First-principles data

Rh₅Zr₃ in #63, r²SCAN geometry, b < c < a setting; LAK; vF (Fermi-surface average): 3.91 ×10⁵ m/s